First-principles data

Compound, Space group, Case, Theory, Result
ZnSc3O, Pm-3m, "N-on-O substitution, on 1 of 7 sublattice sites", r2SCAN+rVV10, density of states within about 0.4 eV of the Fermi energy 0.419 states/eV per atom
Sc5Se4S, Immm, "neutral Se vacancy (site 2 of 2), 30-atom host supercell, chemical potentials taken from the elemental phases", PET-OMat-S (machine-learned potential), formation enthalpy 3.6 eV
Sr3Ag3Zn7Ga, P-1, middle pair, HSE12s, density of states within about 0.4 eV of the Fermi energy 0.386 states/eV per atom
AcAt3, P6_3/m, -, PBEsol, lowest q = 0 optical phonon frequency ν_opt (minus sign if imaginary) 40.05 cm^-1
TiPt12Sn3, P4/mmm, -, TM, density of states within about 0.4 eV of the Fermi energy 0.367 states/eV per atom
In2La6CO, Fm-3m, "P-on-C substitution, on 1 of 4 sublattice sites", r²SCAN, cell parameter a 10.43 Å; average bond length at the dopant site (6 nearest neighbors) 2.773 Å; relative variation of the volume per atom 2.492 %
Hf2Cr2C3, P-1, "Mo-on-Cr substitution, on 1 of 10 sublattice sites", MACE-MPA-0 (machine-learned potential), ΔE_sub 0.3 eV
FeLa2MgSeS5, P1, -, PBEsol, avg. distance from Se to its 2 NNs 2.543 Å